At the r2SCAN meta-GGA level, MnFe5Pt2 [P-4m2, #115] shows a ρ of 11.27 g/cc, a decomposition energy (negative if stable) of 107 meV atom⁻¹, an E_coh of 4.94 eV atom⁻¹ and a density of states at the Fermi energy of 0.47 per eV per atom.

According to r²SCAN+rVV10, VFeNi6 [P4/mmm, #123] has a ρ of 8.87 g/cc, a decomposition energy (negative if stable) of 38 meV atom⁻¹, an E_coh of 5.06 eV atom⁻¹ and a density of states at the Fermi energy of 0.40 per eV per atom.

At the r²SCAN+rVV10 level, YIrI [P-3m1] shows a ρ of 7.73 g/cc, a decomposition energy (negative if stable) of 8 meV atom⁻¹, an E_coh of 5.66 eV atom⁻¹ and a density of states at the Fermi energy of 0.35 per eV per atom.

At the r2SCAN meta-GGA level, Ba2Ga3PbH3 [P3m1] shows a ρ of 6.12 g/cc, a decomposition energy (negative if stable) of 16 meV atom⁻¹ and a density of states at the Fermi energy of 0.00 per eV per atom.

According to r2SCAN meta-GGA, Li4Co3Cr2O10 [R-3m, #166] has a ρ of 4.76 g/cc, a decomposition energy (negative if stable) of 39 meV atom⁻¹, an E_coh of 4.87 eV atom⁻¹ and a density of states at the Fermi energy of 0.17 per eV per atom.

At the DFT (PBE) level, RbAuO [I4/mmm, #139] shows a ρ of 6.51 g/cc and an E_coh of 3.16 eV atom⁻¹.

According to r2SCAN meta-GGA, EuPdGa [Pnma, #62] has a ρ of 8.64 g/cc, a decomposition energy (negative if stable) of -19 meV atom⁻¹, an E_coh of 3.82 eV atom⁻¹ and a density of states at the Fermi energy of 0.91 per eV per atom.

At the r²SCAN+D3 level, Ti2NbH2 [I4/mmm, #139] shows a ρ of 5.76 g/cc, a decomposition energy (negative if stable) of 94 meV atom⁻¹ and a density of states at the Fermi energy of 0.97 per eV per atom.